* aqueous-phase hydrolytic cleavage of the Si–Cl bond of SiCl3-Cl with H3O⁺ as the acid, 3 extra explicit H2O, [etchant] = 1 M, associative alternative to the lowest pathway found: ωB97M-V/SMD//B3LYP-D4 (remark: this method missed its lab check; probably too high, as the hydronium must stay beside the bond) largest free energy barrier at 25 °C measured from the reactants or any preceding minimum 87.7 kJ mol⁻¹
* reaction of HCl with GeCl3–OGeH3 (model compound for GeO2) that cleaves the Ge–O linkage in aqueous solution, 3 additional explicit water molecules, 1 M preassociated etchant, alternative associative pathway, not the lowest path found: LC-ωPBE-D3(BJ)/SMD//B3LYP-D4 (remark: this method missed its lab check) largest free energy barrier at 25 °C measured from the reactants or any preceding minimum 60.9 kJ mol⁻¹
* aqueous-phase Ge–Si bond scission in the SiGe cluster model Ge(SiH3)(OH)2-SiH3 by HF in the presence of acetic acid, 3 additional explicit water molecules, 1 M preassociated etchant, alternative associative pathway, not the lowest path found: PBE0-D3(BJ)/SMD//B3LYP-D4 (remark: this method missed its lab check; rough, as a constrained structure stands in for a saddle; ωB97M-V's barriers for Ge and SiGe are far above those from measured etch rates) largest free energy barrier at 25 °C measured from the reactants or any preceding minimum 143.6 kJ mol⁻¹
* aqueous cleavage of the Si-Si bond of Si(OSiH3)2(SiH3)-SiH3 (a cluster model of silicon under its native oxide) by water, microsolvated by 3 additional waters, in pure water, associative channel, not the lowest located: LC-ωPBE-D3(BJ)/SMD//B3LYP-D4 (remark: this method missed its lab check) largest free energy barrier at 25 °C measured from the reactants or any preceding minimum 105.5 kJ mol⁻¹
* SiH(OH)-Si bond cleavage on model Si(100) (edge of a Si10 cage, H caps, etchant: HF2⁻, solvent: water), 3 extra explicit H2O, [etchant] = 1 M, associative pathway: r2SCAN-D4/SMD//B3LYP-D4 (remark: this method missed its lab check; the vibrations don't confirm a saddle) largest free energy barrier at 25 °C measured from the reactants or any preceding minimum 51.1 kJ mol⁻¹, common logarithm of the transition-state theory (TST) rate per bond per second in 1 molar etchant at 25 °C 3.8
* aqueous reaction in which HF breaks the Ge-Ge bond of the Ge model cluster GeF3-GeH3, 3 extra explicit H2O, [etchant] = 1 M, associative pathway: LC-ωPBE-D3(BJ)/SMD//B3LYP-D4 (remark: this method missed its lab check; ωB97M-V's barriers for Ge and SiGe are far above those from measured etch rates) largest free energy barrier at 25 °C measured from the reactants or any preceding minimum 188.3 kJ mol⁻¹, common logarithm of the transition-state theory (TST) rate per bond per second in 1 molar etchant at 25 °C -20.2
* hydrolysis of Si(NHSiH3)2(OH)-OSiH3 (a SiON cluster model) at the Si-O bond by liquid water, model with 3 extra explicit waters, reacting associatively in pure water: PBE0-D3(BJ)/SMD//B3LYP-D4 (remark: this method missed its lab check) largest free energy barrier at 25 °C measured from the reactants or any preceding minimum 81.9 kJ mol⁻¹, log10 of the reaction rate per bond in 1/s from the Eyring equation for pure water at 25 °C -1.6
* Si-H scission by HF (aq., Si(GeH3)F2-H cluster for SiGe), 3 extra explicit H2O, [etchant] = 1 M, associative pathway: DLPNO-CCSD(T)/CBS//B3LYP-D4 plus ωB97M-V/SMD solvation (remark: this method missed its lab check) largest free energy barrier at 25 °C measured from the reactants or any preceding minimum 62.4 kJ mol⁻¹, common logarithm of the transition-state theory (TST) rate per bond per second in 1 molar etchant at 25 °C 1.9
* aqueous cleavage of the Si-H bond of Si(BH3⁻)(SiH3)(OH)-H (a cluster model of silicon with boron) by F⁻, 3 extra explicit H2O, [etchant] = 1 M, associative pathway: ωB97M-V/SMD//B3LYP-D4 (remark: this method missed its lab check; continuum solvation is poor at so high a charge) largest free energy barrier at 25 °C measured from the reactants or any preceding minimum 105.3 kJ mol⁻¹, common logarithm of the transition-state theory (TST) rate per bond per second in 1 molar etchant at 25 °C -5.7, log10 of the dilute-limit bimolecular TST rate constant per bond in M⁻¹ s⁻¹ at 25 °C -5.7
* HF-mediated Si–N bond breaking with H3O⁺ participation in the Si(NHSiH3)(NH2)2-NH2 cluster model of SiN_x in aqueous media, 3 additional explicit water molecules, 1 M preassociated etchant, alternative associative pathway, not the lowest path found: ωB97M-V/C-PCM//B3LYP-D4 (remark: this method missed its lab check; ωB97M-V's Si-N barriers are far below those from measured etch rates) largest free energy barrier at 25 °C measured from the reactants or any preceding minimum 31.8 kJ mol⁻¹
* Si–Si oxidation in SiH2(OH)–SiH2F (Si cluster model) by CH3COOOH(aq), pathway other than the lowest located, oxidation via two or more elementary steps, 3 additional waters treated explicitly, 1 molar etchant: LC-ωPBE-D3(BJ)/SMD//B3LYP-D4 (remark: this method missed its lab check) largest free energy barrier at 25 °C measured from the reactants or any preceding minimum 90.3 kJ mol⁻¹
* the aqueous cleavage of the Si-Ge bond of SiH2(GeH3)-GeH3 (a cluster model of SiGe) by water (helped by HF), 3 further explicit waters, etchant at 1 mol/L, direct path with no adduct: PBE0-D3(BJ)/SMD//B3LYP-D4 (remark: this method missed its lab check; ωB97M-V's barriers for Ge and SiGe are far above those from measured etch rates) largest free energy barrier at 25 °C measured from the reactants or any preceding minimum 122.5 kJ mol⁻¹, common logarithm of the transition-state theory (TST) rate per bond per second in 1 molar etchant at 25 °C -8.7
* aqueous cleavage of the Ge-S bond of Ge(OH)3-SGeH3 (a cluster model of sulfur-passivated germanium) by acid hydrolysis with H3O⁺, 3 extra explicit H2O, [etchant] = 1 M, associative alternative to the lowest pathway found: r2SCAN-D4/SMD//B3LYP-D4 (remark: this method missed its lab check; probably too high, as the hydronium must stay beside the bond) largest free energy barrier at 25 °C measured from the reactants or any preceding minimum 88.6 kJ mol⁻¹
* the aqueous cleavage of the Si-N bond of Si(NH2)3-NH2 (a cluster model of silicon nitride) by water (helped by F⁻), 3 further explicit waters, etchant at 1 mol/L, an alternative to the lowest path found, associative path: r2SCAN-D4/SMD//B3LYP-D4 (remark: this method missed its lab check; ωB97M-V's Si-N barriers are far below those from measured etch rates) largest free energy barrier at 25 °C measured from the reactants or any preceding minimum 88.7 kJ mol⁻¹
* the aqueous oxidation of the Ge-H bond of Ge(GeH3)2(OH)-H (a cluster model of germanium) by peracetic acid, 3 further explicit waters, etchant at 1 mol/L, one-step oxidation: LC-ωPBE-D3(BJ)/SMD//B3LYP-D4 (remark: this method missed its lab check; B3LYP-D4 and ωB97M-V disagree, so the saddle may be misplaced; ωB97M-V's barriers for Ge and SiGe are far above those from measured etch rates) largest free energy barrier at 25 °C measured from the reactants or any preceding minimum 133.0 kJ mol⁻¹, common logarithm of the transition-state theory (TST) rate per bond per second in 1 molar etchant at 25 °C -10.5
* aqueous-phase reaction of the OH⁻ anion with the cyclic silicon nitride cluster Si(OH)2NH(SiH2NH)2 that breaks the Si–N bond of Si(OH)2-NH, 3 extra explicit H2O, [etchant] = 1 M, associative pathway: ωB97M-V/SMD//B3LYP-D4 (remark: this method missed its lab check; ωB97M-V's Si-N barriers are far below those from measured etch rates) largest free energy barrier at 25 °C measured from the reactants or any preceding minimum 53.6 kJ mol⁻¹, common logarithm of the transition-state theory (TST) rate per bond per second in 1 molar etchant at 25 °C 3.4, log10 of the dilute-limit bimolecular TST rate constant per bond in M⁻¹ s⁻¹ at 25 °C 3.4